{"compound": "reaction Ni(CH2CHCH2)(Cp)* → Ni(CH2CHCH2)* + (Cp)* on Ni-terminated δ-Ni2Si(100) (axes b < a < c) precovered with 2.9 N(CH3)2 per nm²", "system": "lateral cell area: 1.05 nm²", "method": "harmonic transition-state theory on RPBE//rev-vdW-DF2", "remark": "the layer rearranges into a higher form than its reference, and a lower one may exist; an adsorbate's ring lies on the surface, and has nearly left its metal; the barrier may be too high, as the path starts above the reactants' lowest state; may be too fast, as any rise to the separated fragments isn't counted; the reactant is unbound in this method, so this means little", "log10 of the forward rate constant in s⁻¹ (200 °C)": 3.6, "log10 of the forward rate constant in s⁻¹ (300 °C)": 5.3, "log10 of the forward rate constant in s⁻¹ (400 °C)": 6.5}
{"compound": "α-cristobalite SiO2(101) surface with 4.9 single silanol groups per nm²", "system": "band of the C-C stretch of CH bonded to two C and Hf (the lower in wavenumber of 2 such; 2 modes per cell) at the reacting site after the step O-H* + HfCp2Me2 → O-Hf(C5H5)2Me* + CH4, A_cell = 1.6 nm²", "method": "GGA-PBEsol", "remark": "not checked against measurements; the product may have lower forms", "infrared intensity (per cell, field normal to the surface) [km/mol]": 1.1}
{"compound": "one Na atom on free-standing pristine graphene, at 2% biaxial tension", "system": "at the transition state for passing through", "method": "r2SCAN+rVV10", "distance from the sheet's mid-plane [Å]": 0.15, "Bader charge of Na [e]": 0.81, "Hirshfeld moment of Na [μB]": 0.05, "net spin moment [μB]": 1, "shortest Na-C distance [Å]": 2.08, "deformation energy of the sheet [eV]": 13.39}
{"compound": "alpha-Al2O3", "space_group": "R-3c", "system": "Ge_Al–C_O pair, charge +1, C1 symmetry, atom: the defect's C, with 1 Ge and 3 Al as neighbours", "method": "r²SCAN", "single-atom (Einstein) wavenumber (stiffest axis, with all other atoms held) [cm-1]": 869, "single-atom (Einstein) wavenumber (middle axis, with all other atoms held) [cm-1]": 577, "single-atom (Einstein) wavenumber (softest axis, with all other atoms held) [cm-1]": 414}
{"compound": "water-induced Ge–Ge bond scission in the Ge(GeH3)(OH)2-GeH3 cluster model of germanium in aqueous solution", "system": "direct reaction in pure water with 6 more waters included explicitly, no intermediate adduct", "method": "LC-ωPBE-D3(BJ)/SMD//B3LYP-D4", "remark": "this method missed its lab check", "Gibbs energy of the reactant complex relative to the separated reactants (25 °C) [kJ/mol]": 8.5, "Gibbs energy of the first transition state relative to the separated reactants (Ge-O forms, Ge-Ge breaks and H transfer, 25 °C) [kJ/mol]": 141.8, "Gibbs energy of the intermediate relative to the separated reactants (with the bond broken and a new group on the center, 25 °C) [kJ/mol]": 138.0, "Gibbs energy of the product complex relative to the separated reactants (25 °C) [kJ/mol]": 5.7}
{"compound": "interstitial O near the a-HfO2/a-InGaZnO4 interface", "system": "interface 2, 0.8 Å into a-HfO2, bonds to 1 Hf + 1 In + 1 O (q = 0) and to 3 Hf + 1 In (q = -2)", "method": "HISS", "remark": "one site in one model; not converged with the cell's size; the same calculation in HSE06 missed its lab check", "transition level above valence band of amorphous InGaZnO4 (0/-2) [eV]": 2.74}
{"compound": "otherwise H-terminated Ge(001)-(2×1)", "system": "reaction SiH2Cl2(g) → SiH2Cl* + Cl* (dissociative adsorption; SiH2Cl goes to the Ge atom and Cl to the B atom) at the two atoms of one dimer (bare Ge and bare B), lateral cell area of 2.56 nm²", "method": "RPBE//r2SCAN+rVV10", "remark": "r2SCAN+rVV10 missed its lab check on barriers; its electronic state is in doubt", "reverse barrier [eV]": 1.31}
{"compound": "gaseous YCl3(C2H4)", "system": "name: trichloro(ethylene)yttrium", "method": "binary-encounter-Bethe (BEB) theory on G0W0 levels//ωB97X-D3(BJ)", "remark": "not checked against measurements", "total electron-impact ionization cross section at 12 eV [Å²]": 0.302, "total electron-impact ionization cross section at 15 eV [Å²]": 3.27, "total electron-impact ionization cross section at 20 eV [Å²]": 8.00, "total electron-impact ionization cross section at 30 eV [Å²]": 14.2, "total electron-impact ionization cross section at 50 eV [Å²]": 19.1, "total electron-impact ionization cross section at 70 eV [Å²]": 19.8}
{"compound": "InAs (F-43m) with Sn on 6.25% of the As sites (1.1×10²¹ cm⁻³)", "system": "periodic array of neutral dopants, at the undoped r2SCAN+rVV10 lattice, no spin-orbit coupling", "method": "r²SCAN", "remark": "the same calculation in HSE06 missed its lab check", "computed change in the band gap (undoped host with as many holes in jellium) [eV]": 0.021, "rise of the absorption edge (undoped host with as many holes in jellium) [eV]": 0.573, "optical effective mass (undoped host with as many holes in jellium) [m_e]": 0.504, "unscreened plasma energy (undoped host with as many holes in jellium) [eV]": 1.74}
{"compound": "hydroxylated monoclinic HfO2(-111) surface (2.3 terminal OH/nm², 2.3 bridging OH/nm²)", "system": "O atom (in C4FeO4; bonded to C; one of 2 alike) of the adsorbed product of the step Fe(CO)5 → Fe(CO)4* + CO, coverage 0.76 × 10¹⁴ cm⁻²", "method": "r2SCAN on r2SCAN+rVV10 geometries", "remark": "the product may have lower forms; less sure, as electrons probably drifted into a level that the hole pulls down", "Bader charge of O (with the core hole, counting its charge) [e]": -0.67, "adsorbate's gain of Bader electrons with the core hole (which overstates the charge transfer)": 0.17}
{"compound": "In-Ga-Zn oxide (amorphous, 1:3:6 metal atomic ratio)", "system": "O atom (bonded to 2 Ga and 2 Zn; 3.79 Å from the defect) at an O vacancy holding one H (charge -1; as H on metal; the missing O was bonded to 1 In, 1 Ga and 2 Zn; nearest metals Zn at 1.6 Å, Zn at 1.8 Å, Ga at 2.2 Å, In at 2.3 Å and Zn at 2.6 Å)", "method": "HSE06 on r2SCAN geometries", "remark": "such values missed their lab check; a learned potential made the glass; it may ionize in a larger cell; metals trap two of the electrons, and in HSE06 such forms are almost never as stable as charge +1", "quadrupole coupling C_Q of ¹⁷O [MHz]": 4.43}
{"compound": "hydroxylated hexagonal La2O3(0001) with a surface OH concentration of 10.0 × 10¹⁴ cm⁻²", "system": "O atom (in C6H17HfN2O; bonded to H and Hf, and to La of the surface; accepting an H bond from O) of the adsorbed product of the step O-Hf(NEtMe)3* + H2O → O-Hf(NEtMe)2(OH)* + HNEtMe (earlier: Hf(NEtMe)4 binds at O-H and loses NEtMe as HNEtMe), coverage 0.83 × 10¹⁴ cm⁻²", "method": "HSE06 ΔSCF on r2SCAN+rVV10 geometries", "remark": "its lab check passed, but had no case like this; one of several forms of this termination; the surface is metastable, as it has a lower form; the product may have lower forms; a little less sure, as it converged slowly", "core-level O 1s binding energy (from the vacuum level of the adsorbate-free surface, calibrated to one measured line) [eV]": 534.85}
{"compound": "rutile TiO2", "space_group": "P42/mnm", "system": "Ni on Ti's site, charge +2, spin 1, about Cs symmetry", "method": "HSE", "remark": "a lower, rearranged state exists; the ground state is unsure", "net spin on all the Ni atoms [electrons]": -0.04, "net spin on all the O atoms [electrons]": 2.13, "net spin on all the Ti atoms [electrons]": -0.09}
{"compound": "h-BN", "system": "C_N–C_B pair, at the measured lattice, charge +1, spin 1/2, about C2v symmetry, nucleus: C with 2 N at 1.36 Å and 1 C at 1.43 Å, part of the defect, 1.43 Å from the atom with the most spin", "method": "HSE", "principal ¹³C hyperfine value (smallest in size) [MHz]": -23.3, "principal ¹³C hyperfine value (middle in size) [MHz]": -23.7, "principal ¹³C hyperfine value (largest in size) [MHz]": -26.9, "core-polarization part of the isotropic ¹³C hyperfine coupling [MHz]": 0.91}
{"compound": "wurtzite AlN", "system": "Zr_Al–Y_Al pair, charge -1, spin 1, about Cs symmetry, nucleus: Al with 4 N at 1.86 to 1.89 Å, 2.91 Å from the atom with the most spin, mean of 2 alike", "method": "DD-PBE0 on HSE06 geometries", "remark": "sensitive to the k-mesh; the sign means little, as η is near 1", "quadrupole coupling eQVzz/h of ²⁷Al [MHz]": -3.35}
{"compound": "bilayer of PtSSe (S-Pt-Se from the bottom) on PtSSe (Se-Pt-S from the bottom) sliding from AcB CaB to AcB AbC stacking", "system": "stacking sequence read from the bottom up, capital letters denote anions", "method": "HSE06-D3(BJ) on r2SCAN+rVV10 geometries", "remark": "not checked against measurements", "change in the electrostatic potential step (vacuum above minus below) [mV]": 192.3, "switchable 2D polarization (half the magnitude of the change in the vertical dipole per area) [pC/m]": 0.851}
{"compound": "β-Ga2O3", "space_group": "C2/m", "system": "P_O, O site type: 4 × Ga at mean 2.01 Å, spin polarization 1 μB at q = +4 and 0 μB at q = +3", "method": "DD-r2SCAN", "remark": "it has rearranged away from the named sites; one charge is never the lowest (negative U); the same atoms are lower as another defect; an unsure charge correction", "transition level above valence band (+4/+3) [eV]": 2.31, "transition level below conduction band (+4/+3) [eV]": 3.23}
{"compound": "non-crystalline HfO2 layer over a non-crystalline In2O3 underlayer", "system": "Al on In's site with added H (charge +3; 4.1 Å into the amorphous In2O3 from the interface; nearest its centre are O at 1.1 Å, Al at 1.6 Å and H at 1.6 Å) in a stack", "method": "PBEsol on HSE06 geometries", "remark": "atoms' shifts narrowly missed their lab check; one small model of the interface; includes a wider rearrangement of the stack", "initial-state O 1s binding-energy shift caused by the defect (one atom 1.1 Å from the defect's centre) [eV]": 0.59, "initial-state O 1s binding-energy shift caused by the defect (one atom 2.1 Å from the defect's centre) [eV]": -0.10, "initial-state O 1s binding-energy shift caused by the defect (one atom 2.5 Å from the defect's centre) [eV]": 1.63, "initial-state In 3d binding-energy shift caused by the defect (one atom 2.8 Å from the defect's centre) [eV]": 0.46, "initial-state O 1s binding-energy shift caused by the defect (one atom 2.8 Å from the defect's centre, the lower in value of 2 sorts there) [eV]": 0.34, "initial-state O 1s binding-energy shift caused by the defect (one atom 2.8 Å from the defect's centre, the higher in value of 2 sorts there) [eV]": 0.51}
{"compound": "AlH(CH3)2 adsorbed on Al-terminated RuAl(100) precovered with 1.9 tmm per nm²", "system": "1.07 nm² cell, tmm: trimethylenemethane", "method": "r2SCAN+rVV10//rev-vdW-DF2", "remark": "the same calculation in rev-vdW-DF2 missed its lab check on clean surfaces", "adsorption energy (negative if bound) [eV]": -2.26, "change in adsorption energy from the clean surface (positive if weaker) [eV]": -0.02}
{"compound": "monoclinic ZrO2", "space_group": "P21/c", "system": "Ta_Zr–Sr_Zr pair, charge -1, atom: Sr with 7 O at 2.29 to 2.47 Å, part of the defect", "method": "PBEsol ΔSCF on r2SCAN geometries", "remark": "such values missed their lab check, which had only other elements", "core-level Sr 3d binding-energy shift (relative to Sr on Zr's site at charge -2) [eV]": 0.27}
{"compound": "clean MgO(100)", "system": "ligand transfer O* + Hacnac → O-H* + acnac* (acnac = 4-iminopent-2-en-2-olate), which hands acnac to a top Mg atom (originally bonded to 5 O), A = 1.41 nm² per surface cell", "method": "RPBE//r2SCAN+rVV10", "remark": "not checked against measurements", "adsorption energy before reaction (negative if bound) [eV]": 0.07, "reaction energy (from the separated reactants to the product, in the surface's lowest form found) [eV]": 0.16}
{"compound": "shorted MIM capacitor with a wurtzite Al0.67Sc0.33N(0001) dielectric and Mo(110) electrodes", "system": "8 cation planes thick, ordered alloy with zigzag chains of the rarer cation, bcc Mo strained to fit the film, abrupt single-domain model, with 1/3 N removed for each outermost cation at its top interface, polarized away from the top interface, planes counted from the interface that the polarization points away from", "method": "r2SCAN+rVV10", "remark": "not checked against measurements", "out-of-plane polar cation-anion offset in cation plane 8 [Å]": 0.55}
{"compound": "wurtzite GaN", "system": "P_N–F_N pair, charge +1, spin 1/2, about C1 symmetry, nucleus: Ga with 3 N at 1.91 to 1.94 Å, 2.96 Å from the atom with the most spin", "method": "r2SCAN on HSE06 geometries", "remark": "this charge is never the stable one", "quadrupole coupling eQVzz/h of ⁶⁹Ga [MHz]": 61.5, "net spin on the atom (in its Voronoi cell) [electrons]": 0.149}
{"compound": "N1 Ta1", "space_group": "P-6m2", "system": "In_Ta", "method": "optB86b-vdW on r2SCAN geometries", "remark": "not checked against measurements", "solution energy (against bulk In and bulk Ta) [eV]": 5.23}
{"compound": "amorphous In-Zn oxide (In:Zn = 1:2)", "system": "In atom (bonded to 5 O; 3.94 Å from the defect) at an O vacancy holding one H (charge -1; as H on metal; the missing O was bonded to 3 Zn; nearest metals Zn at 1.7 Å, Zn at 1.7 Å, Zn at 2.8 Å, Zn at 3.1 Å and In at 3.1 Å)", "method": "LAK on r2SCAN geometries", "remark": "such values missed their lab check, which had only other elements; a learned potential made the glass; it may ionize in a larger cell; metals trap two of the electrons, and in HSE06 such forms are almost never as stable as charge +1; includes a lasting rearrangement of the glass", "quadrupole coupling C_Q of ¹¹⁵In [MHz]": 319}
{"compound": "amorphous Y2Si2O7", "system": "one H2 molecule, at one cell's bottleneck, in a ring of 3 Y, 1 Si and 4 O atoms, centred 1.6 Å from the nearest atom of the undisturbed glass, closest contact H to O 1.75 Å", "method": "r2SCAN+rVV10", "remark": "not checked against measurements; a learned potential made the glass; a lower path may be missing", "barrier to permeation (highest point of the easiest path through the glass, relative to the free gas) [eV]": 1.42, "barrier to diffusion (highest point of the easiest path through the glass, relative to the lowest site) [eV]": 1.64, "zero-point correction to the barrier to permeation [eV]": 0.16}
{"compound": "Rh1 Si1", "space_group": "Pnma", "system": "vacancy-mediated Ir diffusion, solute Ir substituted for Si plus an Si vacancy as the starting pair, whose minimum-energy configuration has Ir on the Rh site, b < a < c", "method": "PBEsol on r2SCAN geometries", "remark": "the same calculation in r2SCAN missed its lab check; may not be converged with the cell's size", "activation energy of diffusion at a fixed vacancy concentration [eV]": 0.24}
{"compound": "unsupported 6-cation-layer (001) slab cleaved from ferroelectric o-HfO2 (Pca21)", "system": "polar axis: c, cell: 1x2 (52 Å²), adsorbates per cell: 2 each of OH⁻ (positive face) and H⁺ (negative face), dopants per cell: 2 La on Hf sites (middle layers), O vacancies per cell: 1", "method": "r2SCAN+rVV10", "remark": "not checked against measurements; the doped film is only metastable", "mean change on doping in the bond vectors of cation layer 1 (counted from the polarization's positive face) [Å]": 0.04, "mean change on doping in the bond vectors of cation layer 2 (counted from the polarization's positive face) [Å]": 0.06, "mean change on doping in the bond vectors of cation layer 3 (counted from the polarization's positive face) [Å]": 0.21, "mean change on doping in the bond vectors of cation layer 4 (counted from the polarization's positive face) [Å]": 0.45, "mean change on doping in the bond vectors of cation layer 5 (counted from the polarization's positive face) [Å]": 0.54, "mean change on doping in the bond vectors of cation layer 6 (counted from the polarization's positive face) [Å]": 0.50}
{"compound": "NO on the mixed hafnium/nitrogen-terminated HfN (100) surface", "method": "r2SCAN+rVV10//rev-vdW-DF2", "remark": "the same calculation in rev-vdW-DF2 missed its lab check", "adsorption energy (negative if bound) [eV]": -3.33, "formation energy (against NH3(g), H2O(g) and H2(g)) [eV]": 1.13}
{"compound": "4H-SiC", "space_group": "P63mc", "system": "Mo on Si's site, 4H polytype, charge +1, spin 1/2, on the quasi-cubic site of Si, about Cs symmetry, nucleus: C with 3 Si at 1.88 to 1.91 Å and 1 Mo at 1.98 Å, 1.98 Å from the atom with the most spin, mean of 2 alike", "method": "HSE", "isotropic ¹³C hyperfine coupling a [MHz]": -13.6, "axial ¹³C hyperfine coupling b (A∥ = a + 2b) [MHz]": 2.08, "net spin on the atom (in its Voronoi cell) [electrons]": 0.016, "net s spin on the atom (in its PAW sphere) [electrons]": -0.002, "net p spin on the atom (in its PAW sphere) [electrons]": -0.007}
{"compound": "In-Ga-Zn oxide (amorphous, 3:1:1 metal atomic ratio)", "system": "In atom (bonded to 6 O; 3.71 Å from the defect) (the lower in coupling of 2 such) at an O vacancy holding one H (charge -1; as H on metal; the missing O was bonded to 2 In, 1 Ga and 1 Zn; nearest metals Zn at 2.0 Å, Ga at 2.1 Å, In at 2.3 Å, In at 2.5 Å and In at 3.2 Å)", "method": "LAK on r2SCAN geometries", "remark": "such values missed their lab check, which had only other elements; a learned potential made the glass; it may ionize in a larger cell; metals trap two of the electrons, and in HSE06 such forms are almost never as stable as charge +1", "quadrupole coupling C_Q of ¹¹⁵In [MHz]": -93}
{"compound": "germanium vacancy (V_Ge) in the vicinity of the Ge(001)-Al2O3 interface", "system": "site coordinated to 4 Ge in the Ge layer, 7.6 Å below its upper (001) interface with Al2O3 (interface 1)", "method": "TASK", "remark": "one site in one model; one charge is only metastable; includes a wider rearrangement of the stack; a nearby site is lower; a lower state of another sort isn't counted; not converged with the cell's size; the same calculation in HSE06 missed its lab check", "transition level above valence band of Ge (-3/-4) [eV]": 0.91}